| crystal | case | functional | remark | result |
|---|---|---|---|---|
| OH-terminated amorphous SiO₂ (4.1 OH nm⁻²) | reaction O-[C4H12NSi]* + MoF6 → O-MoF5* + [C4H12NSi]F at a full inhibitor layer of bis(dimethylamino)dimethylsilane (bound by SiMe2(NMe2)2 + H* → SiC4H12N* + C2H7N; 2.1 per nm²), at a gas pressure of 10 Pa, in a 1.45 nm² simulation cell | transition-state theory on HSE06-D3(BJ)//r²SCAN+rVV10 | not checked against measurements; its electronic state is in doubt; one patch of a glass that a learned potential made; the slab has a lower form; with estimated vibrations | log k (base 10, k in s⁻¹) for the surface reaction from the adsorbed state at 400 °C -6.1 |
| amorphous Si₃N₄ surface with 4.3 NH₂ nm⁻² and 4.3 NH nm⁻² | reaction N-H* + HfCl4 → N-HfCl3* + HCl at a full inhibitor layer of benzotriazole (bound by benzotriazole + NH2* → C6H4N3* + NH3; 3.4 per nm²), less one molecule per cell,, at a gas pressure of 10 Pa, in a 1.16 nm² simulation cell | transition-state theory on ωB97M-V//r²SCAN+rVV10 | not checked against measurements; from a constrained structure, not a true saddle; its edge-sharing tetrahedra may be unusually reactive; one patch of a glass that a learned potential made; the slab has a lower form; with estimated vibrations | log k (base 10, k in s⁻¹) for the surface reaction from the adsorbed state at 250 °C 0.6 |
| clean W(110) surface | reaction MoCl5 → MoCl5* (between the inhibitors) at a full inhibitor layer of C6H6 (bound by C6H6 → C6H5* + ½ H2; 2.7 per nm²), at a gas pressure of 10 Pa, in a 1.48 nm² simulation cell | transition-state theory on rev-vdW-DF2//r²SCAN+rVV10 | not checked against measurements; each molecule is taken to wait as the bound ion; from a constrained structure, not a true saddle; the adsorbed precursor is ionized, so this holds only at about one per cell; the inhibitors move aside, over an unknown barrier; the top may be a constrained point on the way into the layer; with estimated vibrations | log k (base 10, k in s⁻¹) for the surface reaction from the adsorbed state at 400 °C 2.5 |
| clean Ru(0001) surface | reaction Hf(NMe2)4 → Hf(NMe2)3* + NMe2* (Hf(NMe2)4 = tetrakis(dimethylamido)hafnium) at a full inhibitor layer of acetylacetone (enol) (bound by Hacac → C5H7O2* + ½ H2; 2.5 per nm²), at a gas pressure of 10 Pa, in a 1.57 nm² simulation cell | transition-state theory on rev-vdW-DF2//r²SCAN+rVV10 | not checked against measurements; from a constrained structure, not a true saddle; the inhibitors move aside, over an unknown barrier; with estimated vibrations | log k (base 10, k in s⁻¹) for the surface reaction from the adsorbed state at 250 °C -6.1 |
| OH-terminated amorphous Al₂O₃ (7.2 OH nm⁻²) | reaction MoCl5 → MoCl4* + Cl* at a full inhibitor layer of butylphosphonic acid (bound by BuPO3H2 + OH* → PC4H10O3* + H2O; 5.4 per nm²), less one molecule per cell,, at a gas pressure of 10 Pa, in a 1.11 nm² simulation cell | transition-state theory on rev-vdW-DF2//r²SCAN+rVV10 | not checked against measurements; an unconfirmed saddle; one patch of a glass that a learned potential made; the reference layer relaxed to a lower form; the slab has a lower form; with estimated vibrations | log k (base 10, k in s⁻¹) for the surface reaction from the adsorbed state at 400 °C -2.9 |
| OH-terminated amorphous HfO₂ (6.7 OH nm⁻²) | reaction [C4H7O2]* + HfCp(NMe2)3 → NMe2* + [C4H7O2]Hf(C5H5)(NMe2)2* (HfCp(NMe2)3 = (cyclopentadienyl)tris(dimethylamido)hafnium) at a full inhibitor layer of butanoic acid (bound by nPrCOOH + OH* → C4H7O2* + H2O; 5.0 per nm²), less one molecule per cell,, at a gas pressure of 10 Pa, in a 1.19 nm² simulation cell | transition-state theory on optB88-vdW//r²SCAN+rVV10 | not checked against measurements; from a constrained structure, not a true saddle; one patch of a glass that a learned potential made; with estimated vibrations | log k (base 10, k in s⁻¹) for the surface reaction from the adsorbed state at 250 °C -30.4 |